Calculated properties

Q: What does MS-B86bl give for V_Mo⁰ in Chevrel-phase Mo6NaSe8 (30-atom supercell)?
A: The density of states within about 0.4 eV of the Fermi level is 0.478 states/eV per atom.

Task: estimate the HISS result for Sc4CSe2S (No. 65).
Answer: volume 18 Å³/atom

Q: What does HSE06 hybrid DFT give for the (110) surface of MnCo2Al (Fm-3m) (6.0 Å film) (remark: doubtful: it includes the strain energy of another functional's geometry)?
A: The surface energy is 1.8 J/m2.

Q: What does WC give for Ni4Hf (No. 87)?
A: The density of states within about 0.4 eV of the Fermi level is 1.133 states/eV per atom.

Q: What does HLE16 give for Cl_Se in ordered CdSe0.125Te0.875 (No. 156) (1 of 4 replaced) (remark: doubtful: the moment doesn't fit the electron count, so bands are partly filled on this k-mesh)?
A: The net spin moment of the cell is 0.799 μB and the largest spin moment on one atom is 0.067 μB.

Task: estimate the r2SCAN meta-GGA result for Nb_i⁰ in NbBiBa2O6 (No. 146) (30-atom supercell, elemental reference states) (remark: doubtful).
Answer: formation energy -0.1 eV

Q: What does r2SCAN meta-GGA give for V_Ni⁰ (5-fold site) in Ni5Si3 (No. 193) (32-atom supercell) (remark: doubtful: the average over energy may be far from the value at the Fermi level itself, and can even change the other way)?
A: The density of states within about 0.4 eV of the Fermi level is 0.360 states/eV per atom.

Q: What does r²SCAN+SOC give for Cu substituting for Ti in A15 Ti3Ir (Pm-3n) (1 in 24)?
A: The substitution energy is 0.5 eV.

Task: estimate the r²SCAN+D3(BJ)-ATM+SOC result for Mo_Ti (site 2 of 2) in Ti3C2N (No. 12) (1 of 15 replaced).
Answer: density of states within about 0.4 eV of the Fermi level 0.283 states/eV per atom

Q: What does r²SCAN+D3(BJ) give for a freestanding sheet of ordered Sn0.6Ge0.4Se2 (No. 12) (number of layers: 1)?
A: The formation energy is -0.2 eV/atom.

Q: What does HSE12 give for V_Pt⁰ (10-fold site) in Pt2MoGe3 (No. 26) (24-atom supercell)?
A: The density of states within about 0.4 eV of the Fermi level is 0.192 states/eV per atom.

Task: estimate the HSEsol result for a freestanding sheet of LaH2I (No. 166) (number of layers: 1).
Answer: computed smallest direct gap 3.337 eV and hole mass (harmonic mean over directions) 0.762 m_e